- Si(100)-(2×1):H with one H bonded to each Si of every dimer, band of the antisymmetric Si-O stretch of O bonded to C and Si (mixed with the skeletal bend at Si bonded to C, two O and Si; one mode per cell) at the reacting site after the step Si-H* + Si(nPr)(OMe)3 → Si-Si(nPr)(OMe)2* + MeOH, A<sub>cell</sub> = 1.2 nm²: GGA-PBEsol (remark: not checked against measurements; the product may have lower forms; rough, from few k-points) infrared intensity (per cell, summed over both in-plane directions) 91 km/mol
- amorphous SiO<sub>2</sub> surface model (OH coverage = 4.1 nm⁻²), band of the skeletal bend at Si bonded to C and three O (the higher in wavenumber of 2 such; one mode per cell) at the reacting site after the step O-H* + SiPh(OMe)3 → O-SiPh(OMe)2* + MeOH, A<sub>cell</sub> = 1.5 nm²: rev-vdW-DF2 (remark: not checked against measurements; one small patch, and a learned potential made the glass; the product may have lower forms; less sure, as it couples to atoms that were held) infrared intensity (per cell, field normal to the surface) 8.9 km/mol